Mn$_4$LiO$_8$ (space group P2$_1$2$_1$2$_1$) was studied in r²SCAN+U, where its manganese 3d occupation number per atom equals 4.8, its centre of gravity of the occupied Mn 3d states with respect to the top of the valence band equals -4.61 eV, its oxygen 2p occupation number per atom equals 4.9 and its centre of gravity of the occupied O 2p states with respect to the top of the valence band equals -3.87 eV. Sr2AgIn2 (space group C2/m) was studied in r2SCAN meta-GGA, where its theoretical band gap equals 0.0 eV. Within r2SCAN meta-GGA, IrNiFeTi (space group Pmmm) is found to have an unscreened free-electron (Drude) plasma energy of 4.61 eV, a smallest principal value of unscreened ħω_p of 4.27 eV, a position of the lowest plasmon resonance of 13.15 eV, a solar absorptance at zero transmittance of 39 %, a fraction of daylight transmitted by a 10-nm-thick film of 8 % and a hyperbolic window width of 0.00 eV. NiCo3Cr8S16 (space group R3m) was studied in r2SCAN meta-GGA, where its elastic stiffness constant C$_{11}$ equals 159 GPa, its elastic stiffness constant C$_{12}$ equals 60.3 GPa, its elastic stiffness constant C$_{13}$ equals 55.9 GPa, its elastic stiffness constant C$_{33}$ equals 156 GPa, its elastic stiffness constant C$_{44}$ equals 22.4 GPa and its elastic stiffness constant C$_{14}$ equals -3.3 GPa.